Within r²SCAN, an O vacancy with added S near the interface of HfO2/SiO2 on Si0.75Ge0.25(001) strained to Si (0.1 Å into the amorphous SiO2 from interface 1, the upper (001) face of Si0.75Ge0.25 against SiO2) (remark: one site in one model; shallow levels aren't counted) is found to have a lowest-energy charge state over the entire Si₀.₇₅Ge₀.₂₅ bandgap of 0.00 e.
Within r²SCAN, Ga on Si's site near the interface of pseudomorphic Si0.75Ge0.25 on Si(001) (2.1 Å into the Si0.75Ge0.25 from interface 1, at a site bonded to 4 Si) (remark: one site in one model; shallow levels aren't counted) is found to have a lowest-energy charge state over the entire Si₀.₇₅Ge₀.₂₅ bandgap of -1 e.
an O vacancy with added 2 H near the interface of SiO2 on Si0.75Ge0.25(001) strained to Si (0.3 Å into the Si0.75Ge0.25 from interface 1) was studied in TASK (remark: one site in one model; shallow levels aren't counted), where its lowest-energy charge state over the entire Si₀.₇₅Ge₀.₂₅ bandgap equals 0.00 e.